First-principles data

When an In atom (bonded to 5 O; to 6 O without the defect; 2.21 Å from the defect) at an O vacancy (charge +2; the missing O was bonded to 3 In and 1 Ga; nearest metals In at 2.2 Å, In at 2.3 Å, In at 2.5 Å, Ga at 2.6 Å and Ga at 3.1 Å) in a-In–Ga–Zn–O with cation ratio In:Ga:Zn = 2:1:3 is calculated with r2SCAN meta-GGA (remark: such values missed their lab check, which had only other elements; a learned potential made the glass), the quadrupole coupling C_Q of ¹¹⁵In is 220 MHz and the field-gradient asymmetry η is 0.46.
When an In atom (bonded to 5 O; to 6 O without the defect; 2.45 Å from the defect) at an O vacancy (charge 0; the missing O was bonded to 3 In and 1 Ga; nearest metals In at 1.5 Å, Ga at 1.8 Å, In at 2.3 Å, In at 2.4 Å and Zn at 3.0 Å) in a-In–Ga–Zn–O with cation ratio In:Ga:Zn = 3:1:2 is calculated with r2SCAN meta-GGA (remark: such values missed their lab check, which had only other elements; a learned potential made the glass; it may ionize in a larger cell), the quadrupole coupling C_Q of ¹¹⁵In is -125 MHz and the field-gradient asymmetry η is 0.73.
We ran LAK on r²SCAN geometries on an In atom (bonded to 5 O; 3.20 Å from the defect) (the higher in coupling of 2 such) at interstitial H (charge -1; as H on metal; nearest metals In at 1.8 Å, In at 2.0 Å, In at 3.1 Å, In at 3.2 Å and In at 3.2 Å) in amorphous In2O3 (remark: such values missed their lab check, which had only other elements; a learned potential made the glass; usually not the lowest form at this charge) and found that its quadrupole coupling C_Q of ¹¹⁵In is 119 MHz.
When an In atom (neighbours O at 2.03, 2.10 and 2.14 Å; H at 1.74 Å; nearest metal Zn at 3.25 Å; 1.74 Å from the defect) at an O vacancy holding one H (charge -1; as H on metal; the missing O was bonded to 3 In; nearest metals In at 1.8 Å, In at 2.1 Å, In at 2.7 Å, In at 3.5 Å and In at 3.6 Å) in a-In-Zn-O (cation ratio In:Zn = 2:1) is calculated with HSE06 on r²SCAN geometries (remark: such values missed their lab check, which had only other elements; a learned potential made the glass; it may ionize in a larger cell; metals trap two of the electrons, and in HSE06 such forms are almost never as stable as charge +1), the quadrupole coupling C_Q of ¹¹⁵In is -352 MHz and the field-gradient asymmetry η is 0.26.
We ran r²SCAN with semicore states on an In atom (bonded to 6 O at 2.16 to 2.24 Å) in a-In-Zn-O (cation ratio In:Zn = 5:1) (pristine, quenched model 7) (remark: such values missed their lab check, which had only other elements; a learned potential made the glass) and found that its quadrupole coupling C_Q of ¹¹⁵In is -152 MHz.
When an In atom (bonded to 6 O; 2.71 Å from the defect) at interstitial H (charge +1; as a hydroxyl; nearest metals Ga at 2.6 Å, Ga at 2.6 Å, In at 2.7 Å, Zn at 2.8 Å and Ga at 2.8 Å) in a-In–Ga–Zn–O with cation ratio In:Ga:Zn = 2:3:1 is calculated with r2SCAN meta-GGA (remark: such values missed their lab check, which had only other elements; a learned potential made the glass; includes a lasting rearrangement of the glass), the quadrupole coupling C_Q of ¹¹⁵In is 142 MHz and the field-gradient asymmetry η is 0.28.
We ran r²SCAN with semicore states on an In atom (bonded to 5 O at 2.02 to 2.28 Å) in a-In-Ga-O (cation ratio In:Ga = 2:1) (pristine, quenched model 6) (remark: such values missed their lab check, which had only other elements; a learned potential made the glass) and found that its quadrupole coupling C_Q of ¹¹⁵In is -107 MHz.
When an In atom (bonded to 5 O at 2.08 to 2.19 Å) in a-In-Ga-O (cation ratio In:Ga = 1:2) (pristine, quenched model 3) is calculated with r²SCAN with semicore states (remark: such values missed their lab check, which had only other elements; a learned potential made the glass), the quadrupole coupling C_Q of ¹¹⁵In is 232 MHz.
When an In atom (with a share of the trapped electrons; neighbours O at 2.15, 2.18, 2.23, 2.53 and 2.65 Å; nearest metal Zn at 3.13 Å; 1.75 Å from the defect) at an O vacancy (charge 0; the missing O was bonded to 2 In and 2 Zn; nearest metals In at 1.6 Å, In at 1.8 Å, Zn at 2.3 Å, Zn at 2.5 Å and Zn at 3.2 Å) in amorphous In-Ga-Zn oxide (In:Ga:Zn = 3:1:1) is calculated with HSE06 on r²SCAN geometries (remark: such values missed their lab check, which had only other elements; a learned potential made the glass; includes a lasting rearrangement of the glass), the quadrupole coupling C_Q of ¹¹⁵In is -214 MHz and the field-gradient asymmetry η is 0.06.
We ran HSE06 on r²SCAN geometries on an In atom (bonded to 6 O; 2.14 Å from the defect) at an O vacancy (charge 0; the missing O was bonded to 3 In; nearest metals In at 2.1 Å, In at 2.2 Å, In at 2.8 Å, In at 3.6 Å and In at 3.6 Å) in amorphous In-Ga-Zn oxide (In:Ga:Zn = 10:1:1) (remark: such values missed their lab check, which had only other elements; a learned potential made the glass; it may ionize in a larger cell; includes a lasting rearrangement of the glass) and found that its quadrupole coupling C_Q of ¹¹⁵In is -271 MHz.
We ran LAK on r²SCAN geometries on an In atom (bonded to 7 O at 2.03 to 2.59 Å) in a-In–Ga–Zn–O with cation ratio In:Ga:Zn = 3:2:1 (pristine, quenched model 4) (remark: such values missed their lab check, which had only other elements; a learned potential made the glass) and found that its quadrupole coupling C_Q of ¹¹⁵In is -279 MHz.
We ran HSE06 on r²SCAN geometries on an In atom (neighbours O at 1.99, 2.05 and 2.19 Å; H at 1.76 Å; nearest metal In at 3.21 Å; 1.76 Å from the defect) at an O vacancy holding one H (charge +1; as H on metal; the missing O was bonded to 3 In and 1 Ga; nearest metals In at 2.5 Å, In at 2.5 Å, In at 2.7 Å, Ga at 2.7 Å and In at 3.0 Å) in a-In-Ga-O (cation ratio In:Ga = 1:1) (remark: such values missed their lab check, which had only other elements; a learned potential made the glass; includes a lasting rearrangement of the glass) and found that its quadrupole coupling C_Q of ¹¹⁵In is 401 MHz and its field-gradient asymmetry η is 0.43.
When an In atom (neighbours O at 2.13, 2.15, 2.16, 2.16 and 2.22 Å; H at 2.01 Å; nearest metal In at 3.19 Å; 2.01 Å from the defect) at an O vacancy holding one H (charge -1; as H on metal; the missing O was bonded to 3 In; nearest metals In at 2.0 Å, In at 2.1 Å, In at 2.3 Å, In at 3.1 Å and In at 3.3 Å) in amorphous In-Ga-Zn oxide (In:Ga:Zn = 4:1:1) is calculated with LAK on r²SCAN geometries (remark: such values missed their lab check, which had only other elements; a learned potential made the glass; metals trap two of the electrons, and in HSE06 such forms are almost never as stable as charge +1; includes a lasting rearrangement of the glass), the quadrupole coupling C_Q of ¹¹⁵In is -88 MHz and the field-gradient asymmetry η is 0.62.
We ran r²SCAN with semicore states on an In atom (bonded to 5 O at 2.06 to 2.17 Å) in a-In-Zn-O (cation ratio In:Zn = 1:1) (pristine, quenched model 7) (remark: such values missed their lab check, which had only other elements; a learned potential made the glass) and found that its quadrupole coupling C_Q of ¹¹⁵In is -243 MHz.
We ran HSE06 on r²SCAN geometries on an In atom (bonded to 6 O; 2.71 Å from the defect) at interstitial H (charge -1; as a hydroxyl; nearest metals Zn at 2.2 Å, Zn at 2.2 Å, Zn at 2.6 Å, In at 2.7 Å and In at 2.9 Å) in amorphous In-Zn oxide (In:Zn = 1:2) (remark: such values missed their lab check, which had only other elements; a learned potential made the glass; it may ionize in a larger cell; metals trap two of the electrons, and in HSE06 such forms are almost never as stable as charge +1) and found that its quadrupole coupling C_Q of ¹¹⁵In is 211 MHz.
We ran r²SCAN with semicore states on an In atom (bonded to 7 O at 2.18 to 2.58 Å) in amorphous In-Ga oxide (In:Ga = 3:1) (defect-free, quenched sample 7) (remark: such values missed their lab check, which had only other elements; a learned potential made the glass) and found that its quadrupole coupling C_Q of ¹¹⁵In is 144 MHz.
We ran LAK on r²SCAN geometries on an In atom (bonded to 6 O; to 5 O without the defect; 2.79 Å from the defect) at interstitial H (charge -1; as a hydroxyl; nearest metals Zn at 2.4 Å, In at 2.7 Å, In at 2.8 Å, In at 2.8 Å and Ga at 3.4 Å) in a-In–Ga–Zn–O with cation ratio In:Ga:Zn = 4:2:3 (remark: such values missed their lab check, which had only other elements; a learned potential made the glass; it may ionize in a larger cell; metals trap two of the electrons, and in HSE06 such forms are almost never as stable as charge +1; includes a lasting rearrangement of the glass) and found that its quadrupole coupling C_Q of ¹¹⁵In is -279 MHz.